MoCoSi (F-43m), (110) surface, 9.7 Å film by optB86b-vdW -> net magnetic moment μ 0.01 Bohr magnetons per atom
GeSb2Se2Te2 (R3m), two-dimensional crystal, 1 layer by PET-OMat-S (machine-learned potential) (remark: doubtful: it includes the strain energy of another functional's geometry) -> ΔH_f -0.15 eV atom⁻¹